Calculated properties

| compound | space group | case | theory | remark | result |
|---|---|---|---|---|---|
| K$_{2}$NF | P$\bar{6}$m2, hexagonal | at a pressure of 5 GPa | PBEsol | - | a-axis lattice constant 4.105 angstrom; cell length c 9.358 angstrom; crystal density 2.704 g/cm3; mean distance to the closest neighbouring atom 2.279 angstrom; mean distance d$_{avg}$ of the 6 nearest atoms from the K site 2.662 angstrom |
| CaZn2O3 | P3m1 | - | HSE06@PBE | - | theoretical direct band gap 2.754 eV |
| LiFeHf$_{2}$O$_{6}$ | R3, rhombohedral | - | r2SCAN+rVV10 | doubtful: it includes the strain energy of another functional's geometry | E$_{form}$ -2.96 eV per atom |
| Au$_{4}$C$_{3}$ | R$\bar{3}$m, rhombohedral | - | PET-MAD-S 1.6 (machine-learned potential) | - | volume 15.5 Å^3/atom |